Simulation summary

Al(CH3)3* → Al(CH3)2* + CH3* on CO-precovered (6.6 nm⁻²) Al/Co-terminated CoAl(110), A = 0.91 nm² | harmonic transition-state theory on RPBE//rev-vdW-DF2 (remark: the layer rearranges into a higher form than its reference, and a lower one may exist; no saddle, as the path falls straight to the products; DFT didn't follow the whole path) | log10 of the backward rate constant in s⁻¹ (300 °C, per site at unit coverages): -0.3 | log10 of the reaction probability per collision from the gas (300 °C, if the layer doesn't block it): -18.1
t-phase Hf0.75Zr0.25O2 (space group P42/nmc) with 6.25 cation% Si, fully relaxed, single Hf23Zr7Si2O64 SQS | r2SCAN+rVV10 (remark: the tetragonal cell is distorted, and is tetragonal only on average) | effective coordination number of O: 3.0 | mean bond length of O: 2.068 Å
dissociation of adsorbed Ta(CH3)3Cl2 into Ta(CH2)(CH3)2Cl2* and H* on Si-terminated TaSi2(10-12) bearing 3.9 N(CH3)2 per nm², A = 1.53 nm² | rev-vdW-DF2 (remark: this method missed its lab check on clean surfaces' barriers; the surface itself rearranges; the layer rearranges into a higher form than its reference, and a lower one may exist; getting through the layer probably has a higher barrier) | activation barrier from the adsorbed reactant: 1.68 eV | energy of the transition state relative to the gas-phase reactant: 1.20 eV
wet-etch step in which aqueous F⁻ breaks the Sc-N bond of the ScN cluster model Sc(OH)2(H2O)-NHSc(OH)2(H2O), 3 additional explicit waters, etchant concentration 1 mol/L, via initial coordination of the entering group to the metal | LC-ωPBE-D3(BJ)/SMD//B3LYP-D4 (remark: this method missed its lab check; includes the metal's uptake of water; the metal may hold too few waters; forms with a further bridge, which can be much lower, were left out) | Gibbs energy of the reactant complex relative to the separated reactants (25 °C): -37.1 kJ/mol | Gibbs energy of the first transition state relative to the separated reactants (Sc-F forms, 25 °C): -3.8 kJ/mol | Gibbs energy of the product complex relative to the separated reactants (25 °C): -126.8 kJ/mol
zinc-blende ZnSe in F-43m, substitutional germanium impurity at the zinc site (Ge_Zn), uncharged | r2SCAN + T-matrix and Boltzmann transport (remark: this method missed its lab check) | threshold defect concentration (lowering the lattice thermal conductivity at 300 K by 10%): 5e+18 cm⁻³ | threshold defect concentration (lowering the lattice thermal conductivity at 300 K by 50%): 1.5e+20 cm⁻³
wurtzite Al0.75Sc0.25N co-doped with Si on 2.08% of cation sites and C on 2.08% of anion sites, stress-free, one Al35Sc12SiCN47 SQS, homogeneous ferroelectric reversal along the path through the layered-hexagonal nonpolar reference | r2SCAN+rVV10 (remark: this method missed its lab check; real films switch at far lower fields) | intrinsic coercive field from the path's steepest slope (forward): 17.0 MV/cm | intrinsic coercive field from the path's steepest slope (backward): 16.3 MV/cm
H2* → 2 H* on C6H6-precovered Mo(321) (1.8 C6H6/nm²), A = 1.67 nm² | optB88-vdW//rev-vdW-DF2 (remark: not checked against measurements; it may split as it lands) | reaction energy (each species adsorbed separately): -1.22 eV
reaction Ti(N(CH3)2)3(Cp)* → Ti(CH3NCH2)(N(CH3)2)2(Cp)* + H* on Si-terminated C54-TiSi2(111) precovered with 8.8 Cl per nm², A = 1.82 nm² | RPBE//rev-vdW-DF2 (remark: the surface itself rearranges; counts from the reactant's rearranged layer; may include a further rebuilding of the surface; any barrier to entering the layer is left out; only an estimate, as no saddle converged) | energy of the transition state relative to the gas-phase reactant: 1.34 eV
inward hopping of F atoms at the RhAl(110) surface with Al/Rh termination, the most weakly bound atom of an adsorbed layer of 10.6 F atoms/nm² (8 per cell), with the others left on the surface, from its most stable site on the surface to that 2.15 to 4.3 Å deep | r2SCAN+rVV10 + harmonic transition-state theory on rescaled rev-vdW-DF2 geometries and vibrations (remark: not checked against measurements; the layer reconstructs the surface, and other reconstructions may be lower; metastable, as a structure with another adatom moved lies lower) | log10 of the rate constant in s⁻¹ (200 °C): -37.2 | log10 of the rate constant in s⁻¹ (300 °C): -28.6 | log10 of the rate constant in s⁻¹ (400 °C): -22.5
HfO2 in Pca2_1, titanium–fluorine defect pair (Ti_Hf–F_O), charge 0, spin 1/2, on the O site with 3 Hf at a mean 2.10 Å, about C1 symmetry, nucleus: O with 1 Ti at 2.09 Å and 3 Hf at 2.11 to 2.22 Å, 2.09 Å from the atom with the most spin | DD-PBE0 on HSE06 geometries (remark: the electron may be partly the host's own) | isotropic ¹⁷O hyperfine coupling a: 1.67 MHz | axial ¹⁷O hyperfine coupling b (A∥ = a + 2b): -2.96 MHz | quadrupole coupling eQVzz/h of ¹⁷O: -0.78 MHz | net spin on the atom (in its Voronoi cell): 0.020 electrons
Cu in Fm-3m, Ga randomly substituted for Cu, 12.0 defects per 100 lattice sites | r2SCAN on PBEsol geometries | density of states at the Fermi level: 0.28 states/(eV atom)
the reaction HI* → H* + I* on Ru(0001) precovered with 5.9 C2H5 per nm², 1.02 nm² cell | optB88-vdW//rev-vdW-DF2 (remark: the same calculation in rev-vdW-DF2 missed its lab check on clean surfaces' barriers; the barrier may be too low, as DFT didn't follow the whole path) | activation barrier from the adsorbed reactant: 0.09 eV | reverse activation barrier from the separately adsorbed products: 2.08 eV | energy of the transition state relative to the gas-phase reactant: -0.22 eV